Si vacancy with added 4 H near the interface of SiO2 on the polar faces of 4H-SiC, interface 1 (SiO2 on the silicon face, (0001), of 4H-SiC), 0.7 Å into the 4H-SiC by HSE06 hybrid DFT (remark: one site in one model; a broken-symmetry spin state; its depth differs with its charge) → net spin moment of the cell at charge +2 0.00 μB, maximum on-site spin moment from Hirshfeld partitioning, on C, charge state +2 -0.58 μB
In_Si near the a-SiO2/a-InGaZnO4 interface, 1.4 Å from interface 1 in a-SiO2, coordinated by 4 O by HSE06 hybrid DFT (remark: one site in one model) → net spin moment of the cell at charge +1 2 μB, d_min of the In atom (bond to O, q = +1) 1.939 angstrom, Q(In) from IAO analysis, charge state +1 1.28 e, maximum on-site spin moment from Hirshfeld partitioning, on O, charge state +1 0.84 μB
O vacancy with 2 N in place of 2 O beside it near the interface of Al2O3 on cation-terminated In0.5Ga0.5As(001), In0.5Ga0.5As side, 0.1 Å from interface 1, i.e. the upper (001) face of In0.5Ga0.5As with cation termination meeting Al2O3 by HSE06 hybrid DFT (remark: one site in one model) → net spin moment of the cell at charge +1 1 μB, maximum on-site spin moment from Hirshfeld partitioning, on N, charge state +1 0.66 μB
H interstitial near the amorphous HfO2/amorphous SiO2 interface, distance to interface 1 = 0.8 Å, in a-HfO2, CN(O) = 1 at q = +1, CN(Hf) = 2 at q = -1 by HSE06 hybrid DFT (remark: one site in one model) → net spin moment of the cell at charge +1 0.00 μB, d_min of the H atom (bond to O, q = +1) 0.963 angstrom, Q(H) from IAO analysis, charge state +1 0.41 e
interstitial H near SiO2 on Si-strained Si0.5Ge0.5(001), distance to interface 2 = 1.1 Å, in a-SiO2, CN(O) = 1 at q = +1, CN(Si) = 1 at q = -1 by HSE06 hybrid DFT (remark: one site in one model) → net spin moment of the cell at charge -1 0.00 μB, d_min of the H atom (bond to Si, q = -1) 1.508 angstrom, Q(H) from IAO analysis, charge state -1 -0.23 e
Si DB (N_3 back-bonds) with added O, Si3N4 on polar Al0.25Ga0.75N, near-interface, 1.0 Å from the N-face Al0.25Ga0.75N (000-1) interface (interface 2) into the amorphous Si3N4 by HSE06 hybrid DFT (remark: one site in one model; the passivant also bonds to other atoms) → net spin moment of the cell at charge 0 1 μB, d_min of the O atom (bond to Si, q = 0) 1.613 angstrom, Q(O) from IAO analysis, charge state 0 -0.96 e, maximum on-site spin moment from Hirshfeld partitioning, on N, charge state 0 0.69 μB
Si monovacancy near the interface between Si2N2O and Si(001), 0.9 Å into the Si from interface 2, at a site bonded to 1 N + 1 O + 2 Si by HSE06 hybrid DFT (remark: one site in one model; a broken-symmetry spin state) → net spin moment of the cell at charge 0 0.00 μB, smallest O-Si spacing across the vacancy for defect charge 0 1.70 angstrom, maximum on-site spin moment from Hirshfeld partitioning, on Si, charge state 0 0.48 μB
an O vacancy near the interface of amorphous La2O3 on amorphous SiO2, 3.1 Å into the amorphous La2O3 from interface 1, at a site bonded to 4 La by HSE06 hybrid DFT (remark: one site in one model) → net spin moment of the cell at charge +1 1 μB, d_min(La–La) across the vacancy, q = +1 3.92 angstrom, maximum on-site spin moment from Hirshfeld partitioning, on La, charge state +1 0.32 μB